Computed values

CdHgSTe in No. 160 (+2% biaxial strain parallel to (0001)) was studied in DFT-r2SCAN, where its cell volume per atom equals 31.2 Å³/atom. Within DFT-r2SCAN, GaAlPt<sub>2</sub>Ca in No. 129 (in the unit cell of CaPt<sub>2</sub>AlSi) is found to have a D(E) averaged from about 0.2 eV below to about 0.2 eV above E<sub>F</sub> of 0.443 states/eV per atom. Zn<sub>4</sub>SSe<sub>3</sub> in No. 31 was studied in DFT-HSE06, where its computed band gap E<sub>g</sub> equals 2.69 eV. Ni<sub>3</sub>Co<sub>3</sub>FeMn in No. 99 was studied in DFT (LDA), where its D(E) averaged from about 0.2 eV below to about 0.2 eV above E<sub>F</sub> equals 1.418 states/eV per atom, its spin polarisation in the vicinity of the Fermi level equals 17.05 % and its maximum local spin moment equals 2.546 Bohr magnetons. Cu<sub>2</sub>NiCo<sub>3</sub> in No. 99 (+0.5% biaxial strain parallel to (001)) was studied in DFT-r2SCAN, where its magnetization M equals 1.04 μ_B/atom. Within PET-OMAD-S (machine-learned potential), TiGe in P4/mmm is found to have a cell volume per atom of 15.2 Å³/atom. HfLi<sub>2</sub>K<sub>2</sub>S<sub>4</sub> in No. 12 (in the unit cell of K<sub>2</sub>Li<sub>2</sub>HfSe<sub>4</sub>) was studied in HISS, where its computed E<sub>g</sub> (direct) equals 3.155 eV, its isotropic shear modulus μ (Hill approximation) equals 14.23 GPa, its aggregate Young's modulus Y (VRH) equals 34.45 GPa, its Voigt-Reuss-Hill Poisson ratio ν<sub>VRH</sub> equals 0.210, its longitudinal wave speed c<sub>L</sub> in a polycrystal equals 3.574 km s⁻¹ and its polycrystalline transverse sound velocity equals 2.164 km s⁻¹. Within MACE-MPA-0 (machine-learned potential), UAsSe in P4/nmm is found to have a bulk modulus K of 82 GPa. Measurements on it find a bulk modulus of 99 GPa. LiF<sub>5</sub> in No. 141 was studied in r2SCAN+D3(BJ) (remark: doubtful: it includes the strain energy of another functional's geometry), where its E<sub>form</sub> equals -0.81 eV/atom. GaNi<sub>2</sub>Mo in No. 123 was studied in DFT-r2SCAN, where its θ<sub>D</sub>^el equals 443.0 K. Within DFT-HSE06, Sn<sub>2</sub>Ge<sub>2</sub>SeTe<sub>3</sub> in No. 6 (+1.6% strain applied along the [010] axis) is found to have a computed band gap E<sub>g</sub> of 0.72 eV. Zn<sub>2</sub>GeSiAs<sub>4</sub> in No. 1 was studied in DFT-PBEsol, where its computed band gap E<sub>g</sub> equals 0.00 eV.